Computed values

At the r2SCAN level, monoclinic Co2AlSi in P21 shows a DOS near E_F (about ±0.4 eV) of 0.370 states/eV per atom, a degree of spin polarisation around E_F of -22.55 %, a largest single-site spin moment (m_max) of 0.649 μ_B and a mixing energy relative to CoSi and CoAl in the P213 structure of -76.08 meV per atom. At the GW (G0W0 from r²SCAN) level, orthorhombic LiB6C in Amm2 shows a calculated band-gap energy of 2.5 eV.